{"formula": "La4Ni7Sn8", "sg": "P-42m", "xc": "r2SCAN", "bulk modulus B [GPa]": 91}
{"formula": "Li2ZrTiO4", "sg": "I-4m2", "xc": "r2SCAN", "bulk modulus B [GPa]": 158}
{"formula": "triclinic Re2MoS4", "sg": "P-1, No. 2", "xc": "r2SCAN", "bulk modulus B [GPa]": 57}
{"formula": "hexagonal InIrLa", "sg": "P-62m, No. 189", "xc": "PBE", "bulk modulus B [GPa]": 95}
{"formula": "rhombohedral VMgN2", "sg": "R-3m, No. 166", "xc": "r2SCAN", "bulk modulus B [GPa]": 230}
{"formula": "cubic Pd3Lu", "sg": "Pm-3m, No. 221", "xc": "PBE", "bulk modulus B [GPa]": 134}
{"formula": "tetragonal AuPd3S4", "sg": "P42/m, No. 84", "xc": "r2SCAN", "bulk modulus B [GPa]": 117}
{"formula": "Gd2Fe6Be11", "sg": "R-3m", "xc": "r2SCAN", "bulk modulus B [GPa]": 110}